* ordered MgSn0.5Si0.5N2 (#82): HSE06 theoretical density 4.312 g/cm3, average nearest-neighbor distance ⟨dNN⟩ 1.878 Å